Computed values

1. IrPtAg (P4/nmm): DFT (r2SCAN) average imaginary part of the interband relative permittivity (800–2500 nm) 77
2. Y2Cu3GaAl4 (P-4m2, #115): DFT (r2SCAN) average imaginary part of the interband relative permittivity (800–2500 nm) 25
3. CaLa2YTe4 (P2/m, #10): r2SCAN+rVV10 average imaginary part of the interband relative permittivity (800–2500 nm) 4.3
4. Y2MnFe (R3m): r2SCAN+rVV10 average imaginary part of the interband relative permittivity (800–2500 nm) 30
5. Ti2PtGe2 (C2/m, #12): DFT (r2SCAN) average imaginary part of the interband relative permittivity (800–2500 nm) 38
6. TiNbSe4 (C2/m, #12): r2SCAN+rVV10 average imaginary part of the interband relative permittivity (800–2500 nm) 14
7. Ir2CoGa (P4/mmm): DFT (r2SCAN) average imaginary part of the interband relative permittivity (800–2500 nm) 25
8. Hf2InB (P6_3/mmc, #194): DFT (r2SCAN) average imaginary part of the interband relative permittivity (800–2500 nm) 27